DFT results

## the aqueous oxidation of the Si-Si bond of SiH-Si under the dimer of a nine-atom cage cut from Si(100) and capped with H (a cluster model of silicon) by H2O2, 3 further explicit waters, etchant at 1 mol/L, an alternative to the lowest path found, one-step oxidation
r²SCAN-D4/SMD//B3LYP-D4 results
remark: this method missed its lab check
Gibbs energy barrier at 25 °C (largest rise from the reactants or any minimum reached first): 78.0 kJ/mol

## non-crystalline In–Ga–Zn oxide with [In]:[Ga]:[Zn] = 1:2:1, In atom (with a share of the trapped electrons; neighbours O at 2.09, 2.18, 2.24, 2.33 and 2.39 Å; nearest metal Ga at 2.59 Å; 1.96 Å from the defect) at an O vacancy (charge 0; the missing O was bonded to 1 In, 1 Ga and 1 Zn; nearest metals Ga at 1.6 Å, Zn at 1.8 Å, In at 2.0 Å, Zn at 3.4 Å and Ga at 3.5 Å)
r²SCAN results
remark: not checked against measurements; a learned potential made the glass; with the core hole its sign may differ
initial-state In 1s binding-energy shift (relative to its element's mean in the defect-free film): 0.37 eV
initial-state In 1s binding-energy shift (relative to the same atom without the defect): 0.43 eV

## clean Cu(111), C atom (in C3H9GeO3; bonded to 3 H and O; one of 3 alike) of reacted Ge(OMe)4 (split into C3H9GeO3 (on Cu) and CH3O (on Cu)), surface concentration Γ = 1.14 nm⁻²
r²SCAN ΔSCF on r²SCAN+rVV10 geometries results
remark: not checked against measurements; other products may be lower; the hole is probably overscreened in this small cell; a charge-transfer final state, so the main line may lie higher
core-level C 1s binding-energy shift (relative to C bonded to 3 H and O in gaseous Ge(OMe)4, after adding the adsorbate-free surface's work function): -0.85 eV
final-state (screening) part of the C 1s shift (relative to C bonded to 3 H and O in gaseous Ge(OMe)4, after adding the adsorbate-free surface's work function): -1.68 eV

## SiO2(101) (α-cristobalite, single SiOH: 4.9 nm⁻²), Ta atom (in C8H24N4Ta; bonded to 4 N, and to O of the surface) of the adsorbed product of the step O-H* + Ta(NMe2)5 → O-Ta(NMe2)4* + HNMe2, surface concentration Γ = 0.61 nm⁻²
HSE06 ΔSCF on r²SCAN+rVV10 geometries results
remark: not checked against measurements; the product may have lower forms; less sure for a transition metal in a compound
core-level Ta 4f7/2 binding-energy shift (relative to Ta bonded to 5 N in gaseous Ta(NMe2)5): 0.92 eV

## α-aluminum(III) oxide in R-3c, No. 167, silicon at the aluminum position next to an oxygen vacancy, charge -2, spin 1/2, about C1 symmetry, nucleus: Si with 1 O at 1.90 Å, part of the defect and with the most spin
DD-PBE0 on HSE06 geometries results
remark: the isotropic part lacks core polarization
isotropic ²⁹Si hyperfine coupling a: -781 MHz
axial ²⁹Si hyperfine coupling b (A∥ = a + 2b): -74.4 MHz

## O-covered NiAl(110) at a coverage of 8.7 O atoms/nm², starting from the clean surface, removal of one surface atom as AlO(g), cell area 0.92 nm²
rev-vdW-DF2//r²SCAN+rVV10 results
remark: not checked against measurements; a rebuilt layer, which a real surface needn't reach; an upper bound; r2SCAN+rVV10's magnetism here may be an artefact
removal energy (at the easiest site found, with any ligands taken from the surface): 6.74 eV

## cuprite (red copper oxide), lithium interstitial, μi = μi(pure element) for every species
rev-vdW-DF2 with HSE06 band edges results
remark: a lower state may be missing; not checked against measurements
formation energy with Fermi level in mid gap: -0.51 eV
most stable charge with Fermi level in mid gap: 1 e

## TiN(111) bearing a full monolayer of O on the next N sites, one third of them capped with H, vs. amorphous SiO2 at 4.1 OH/nm², initial uptake of tetrakis(dimethylamido)zirconium with no inhibitor, p_precursor = 10 Pa
transition-state theory on optB88-vdW//r²SCAN+rVV10 (no better than guessing on published processes) results
remark: r2SCAN+rVV10 missed its lab check on sticking probabilities; first steps on ideal surfaces, not a film's selectivity; one patch of a glass that a learned potential made; the slab has a lower form; this approach missed its lab check on selectivity; uptake on SiO2 may be too high; uptake on oxidised TiN is rough
log10 of the uptake rate on oxidised TiN over that on SiO2 (150 °C): 0.0
log10 of the uptake rate on oxidised TiN over that on SiO2 (250 °C): 0.0
log10 of the uptake rate on oxidised TiN over that on SiO2 (350 °C): 0.0

## diamond cubic elemental silicon, substitutional sulfur next to a chlorine interstitial, charge 0, spin 1/2, about Cs symmetry, nucleus: Si with 4 Si at 2.34 to 2.36 Å, 3.44 Å from the atom with the most spin, mean of 2 alike
DD-PBE0 on HSE06 geometries results
remark: the isotropic part lacks core polarization
isotropic ²⁹Si hyperfine coupling a: -21.4 MHz
axial ²⁹Si hyperfine coupling b (A∥ = a + 2b): 0.87 MHz

## gas-phase dissociative electron attachment e⁻ + ZnMeEt → ZnEt + CH3⁻
CCSD(T)//ωB97X-D3(BJ) results
remark: not checked against measurements
thermochemical threshold energy at 0 K: 3.11 eV

## the reaction SiCl3N(CH3)2* → N(CH3)2* + SiCl3* on Si-terminated IrSi(011) (axes b < a < c)
harmonic transition-state theory on RPBE//rev-vdW-DF2 results
remark: only an estimate, as no saddle converged; further bonds break past the saddle; the reactant is unbound in this method, so this means little
log10 of the forward rate constant in s⁻¹ (200 °C): 8.9
log10 of the forward rate constant in s⁻¹ (300 °C): 9.5
log10 of the forward rate constant in s⁻¹ (400 °C): 10.0

## S substituting for Si at the coincidence interface of Pnma NiSi(010) with Ta-terminated WC-type TaN(0001), one solute atom per 1.42 nm², matched at 5:19 surface cells, rotated by 7.4°, TaN strained by 3.5% and -3%
GGA-PBEsol results
remark: the same calculation in r2SCAN missed its lab check; an idealized interface, with no sites tried inside the TaN; the fracture surfaces are metastable; the conductor would break within itself first
Rice-Wang change in the work of separation per solute atom (negative if embrittling) (solute on the TaN fracture surface): -2.33 eV

## F-doped silicon oxide (SiOF) with 7 at.% F (amorphous Si36F8O68 model), reaction Si-O + NH3 → Si-NH2 + H-O of one molecule with one Si-O bond, at one 1.61 Å bond picked for a low transition state, with the attacked Si bonded to 1 F and 3 O, and the leaving O to 2 Si at an angle of 135° to the bond, in the product
r²SCAN+rVV10 results
remark: the glass is a bond-switching model
Bader charge of the attacked Si: 3.24 e
Bader charge of the leaving O: -1.47 e
Bader charge of the molecule's N: -1.65 e
Bader charge of the transferred H: 0.67 e

## gas-phase dissociation Te(vinyl)2 → Te(vinyl) + C2H3
r²SCAN-D4//ωB97X-D3(BJ) results
remark: not checked against measurements
bond dissociation energy at 0 K: 2.42 eV

## Cl atom loss from gaseous ZrCl(OH)2 to form Zr(OH)2
ωB97M-V//ωB97X-D3(BJ) results
remark: not checked against measurements; a ground state's spin is unsure
bond dissociation energy at 0 K: 5.52 eV

## B3-type Ga0.75Sc0.25N with La at 4.17% cation-site occupancy, unstressed, disorder represented by a single Ga34Sc12La2N48 quasirandom cell
r²SCAN+rVV10 results
effective coordination number of Ga: 4.0
mean bond length of Ga: 1.964 Å
effective coordination number of Sc: 4.0
mean bond length of Sc: 2.074 Å
effective coordination number of La: 4.0
mean bond length of La: 2.318 Å

## scandium monosilicide in Cmcm, No. 63, silicon self-interstitial, interstitial void site, not a split interstitial, lowest-energy configuration found
PBEsol + dilute-defect thermodynamics results
remark: not checked against measurements
effective (Arrhenius) formation energy at 300 °C (stoichiometric crystal): 2.95 eV
effective (Arrhenius) formation energy at 300 °C (0.2 at.% excess Sc): 5.06 eV
effective (Arrhenius) formation energy at 300 °C (0.2 at.% excess Si): 1.64 eV

## aqueous conversion of [Ru(C7H4O3)(H2O)4]⁺ (octahedral, doublet, ligand bound by 1 carboxyl O and 1 phenolic O) to [Ru(C7H5O3)(OH)(H2O)4]⁺ (octahedral, doublet, ligand bound by 1 carboxyl O, protonated at phenolic O), balanced by liquid water; ligand, in any protonation state: salicylate
PBE0-D3(BJ)/SMD//B3LYP-D4 with no outer waters results
remark: not checked against measurements
standard Gibbs energy change at 25 °C: 10.5 kJ/mol

## p(2×2)-O/Ir(111) (0.25 ML, fcc hollow), C atom (in C10H9Ru; bonded to H, 2 C and Ru; one of 9 alike) of the adsorbed product of the step RuCp2 → C10H9Ru* + H* (RuCp2 dissociates at a C-H bond of a ring), surface concentration Γ = 0.98 nm⁻²
PBEsol ΔSCF on r²SCAN+rVV10 geometries results
remark: not checked against measurements; the product may have lower forms
core-level C 1s binding-energy shift (relative to C bonded to H, 2 C and Ru in gaseous RuCp2, after adding the adsorbate-free surface's work function): -0.03 eV

## isolated neutral Br–Y atom pair, lowest-energy state found, zero impact parameter, as a function of c.m. collision energy
scalar-relativistic Hartree-Fock results
remark: not checked against measurements
distance of closest approach (at 1000 eV): 0.627 Å
distance of closest approach (at 3000 eV): 0.4461 Å

## the reaction H2O* + Cl* → HCl* + OH* on Co/Si-terminated CoSi2(110)
harmonic transition-state theory on r²SCAN+rVV10//rev-vdW-DF2 results
remark: the same calculation in rev-vdW-DF2 missed its lab check on barriers
log10 of the forward rate constant in s⁻¹ (200 °C, per site at unit coverages): 7.9
log10 of the forward rate constant in s⁻¹ (300 °C, per site at unit coverages): 8.5
log10 of the forward rate constant in s⁻¹ (400 °C, per site at unit coverages): 9.0
log10 of the backward rate constant in s⁻¹ (300 °C, per site at unit coverages): 11.1

## non-crystalline In–Ga–Zn oxide with [In]:[Ga]:[Zn] = 2:1:2, O atom (bonded to 2 In, 1 Ga and 1 Zn; 3.16 Å from the defect) at an O vacancy holding one H (charge +1; as H on metal; the missing O was bonded to 3 In and 1 Ga; nearest metals Ga at 1.9 Å, In at 2.2 Å, In at 2.4 Å, In at 2.5 Å and Ga at 3.4 Å)
LAK on r²SCAN geometries results
remark: such values missed their lab check; a learned potential made the glass
quadrupole coupling C_Q of ¹⁷O: 2.66 MHz

## non-crystalline In–Ga–Zn oxide with [In]:[Ga]:[Zn] = 1:1:2, O atom (bonded to 1 In, 1 Ga and 2 Zn; 3.83 Å from the defect) at interstitial H (charge +1; as a hydroxyl; nearest metals Zn at 2.3 Å, Ga at 2.4 Å, Ga at 2.7 Å, Zn at 2.9 Å and Zn at 3.1 Å)
LAK on r²SCAN geometries results
remark: such values missed their lab check; a learned potential made the glass; includes a lasting rearrangement of the glass
quadrupole coupling C_Q of ¹⁷O: -2.21 MHz

## amorphous InGaZnO4, O atom (bonded to 3 Ga at 1.78 to 1.92 Å), defect-free, quenched sample 3
r²SCAN with semicore states results
remark: such values missed their lab check; a learned potential made the glass
quadrupole coupling C_Q of ¹⁷O: 5.04 MHz